Computed values

* vacant O site near the junction of Al$_2$O$_3$ with the (001) surface of Ge, 3.5 Å into the amorphous Al2O3 from interface 1, the upper (001) face of Ge against Al2O3, at a site bonded to 3 Al: HSE06 (remark: one site in one model; one charge is only metastable; includes a wider rearrangement of the stack; not converged with the cell's size; a lower structure may be missing; this method missed its lab check) E(+2/+1) − E$_V$, with E$_V$ of Ge 2.40 eV, energy from the +2/+1 defect level up to the conduction band minimum of germanium -1.73 eV, (+2/+1) charge transition level above the a-Al$_2$O$_3$ VBM 4.67 eV, E$_c$ − E(+2/+1), amorphous Al$_2$O$_3$ 0.77 eV, E(+2/0) − E$_V$, with E$_V$ of Ge 1.50 eV, energy from the +2/0 defect level up to the conduction band minimum of germanium -0.83 eV
* H interstitial near the GeO$_2$–Ge(001) interface, 4.2 Å into the Ge from interface 1, bonded to 2 Ge at charge +1, bonded to 1 Ge at charge -1: HISS (remark: one site in one model; a metastable level in HSE06; the same calculation in HSE06 missed its lab check) E(+1/0) − E$_V$, with E$_V$ of Ge 0.57 eV
* Ge dangling bond with three Ge back-bonds in the near-interface region of Ge(001) covered by HfO$_2$, 0.4 Å into the Ge from interface 1, the upper (001) face of Ge against HfO2: HSE06 (remark: one site in one model; one charge is only metastable; a nearby site is lower; a lower state of another sort isn't counted; this method failed its lab check on Si and SiC) E(+1/0) − E$_V$, with E$_V$ of Ge -0.27 eV
* Ge_2O≡Ge dangling bond near the Ge(001)/SiO$_2$ interface, 0.6 Å into the Ge from interface 1: HISS (remark: one site in one model; a metastable level in HSE06; the same calculation in HSE06 failed its lab check on Si and SiC) E(+1/0) − E$_V$, with E$_V$ of Ge 0.27 eV, E(0/-1) − E$_V$, with E$_V$ of Ge 0.31 eV